{"compound": "gas-phase ion-pair process e⁻ + AsH2(CF3) → AsH2⁺ + CF3⁻ + e⁻", "method": "r²SCAN-D4//ωB97X-D3(BJ)", "remark": "not checked against measurements", "thermochemical threshold energy at 0 K [eV]": 10.69}
{"compound": "the aqueous cleavage of the Si-Cl bond of SiH(SiH3)2-Cl (a cluster model of silicon after a halogen's etch) by acid hydrolysis with H3O⁺", "system": "3 further explicit waters, etchant at 1 mol/L, direct path with no adduct", "method": "LC-ωPBE-D3(BJ)/SMD//B3LYP-D4", "remark": "this method missed its lab check; the change with temperature is unreliable; probably too high, as the hydronium must stay beside the bond", "log10 of the Eyring rate per bond in s⁻¹ (80 °C, 1 mol/L of etchant)": -4.9, "log10 of the Eyring rate per bond in s⁻¹ (160 °C, 1 mol/L of etchant)": -3.5}
{"compound": "underdense amorphous InGaZnO4 of density 5.24 g/cm³", "system": "Zn atom (bonded to 5 O; 3.55 Å from the defect) at an O vacancy holding one H (charge +1; as H on metal; the missing O was bonded to 2 In and 1 Zn; nearest metals In at 2.0 Å, In at 2.1 Å, Zn at 2.2 Å, Zn at 3.1 Å and Ga at 3.2 Å)", "method": "LAK on r²SCAN geometries", "remark": "such values missed their lab check; a learned potential made the glass", "quadrupole coupling C_Q of ⁶⁷Zn [MHz]": -28.4}
{"compound": "amorphous Al2O3 with 7.2 OH groups/nm²", "system": "surface O atom (bonded to H and Al, and to Al of the adsorbate; 0.1 Å below the adsorbate-free surface's top heavy atom) beside intact adsorbed AlCl3, at a coverage of 0.90/nm²", "method": "PBEsol ΔSCF on r²SCAN+rVV10 geometries", "remark": "its lab check passed, but had no case like this; one small patch, and a learned potential made the glass; the surface is metastable, as it has a lower form; a bond of the surface opens", "core-level O 1s binding energy (from the vacuum level of the adsorbate-free surface, calibrated to one measured line) [eV]": 538.29, "core-level O 1s binding-energy shift (relative to the substrate's own line) [eV]": 2.25}